Calculated properties

HSE06 hybrid DFT predicts that MgS (P3m1) has an electron effective mass of 0.27 m₀. PBEsol+DMFT gives Fe3PtPdNi7 (Pmmm) (+3.6% shear strain between [010] and [001]) a largest lasting magnetic moment of any d shell in the paramagnetic regime of 2.690 Bohr magnetons and a highest instantaneous on-site magnetic moment of the d electrons of 2.867 Bohr magnetons. DFT (PBEsol) gives NiIr2Cu3 (Pmmm) a mean atomic volume of 12 Å³/atom. r²SCAN+rVV10 gives rhombohedral Sb$_{2}$Te$_{3}$Y$_{2}$ (R$\bar{3}$m) a mean atomic volume of 33 Å³/atom. r2SCAN meta-GGA predicts that Ga6As5Sb (P3m1) has a compression modulus of 67 GPa. DD-r²SCANH+SOC gives monoclinic C$_{4}$H$_{7}$I$_{2}$NSe$_{2}$ (Cc) a theoretical minimum direct band gap of 3.691 eV. PET-OMat-S (machine-learned potential) predicts that trigonal Al$_{2}$Co$_{8}$TaW (P3m1) has a ΔE$_{f}$ of -0.2 eV atom⁻¹. MACE-MPA-0 (machine-learned potential) gives Sr2PdAg (P4/mmm) a compression modulus of 30 GPa.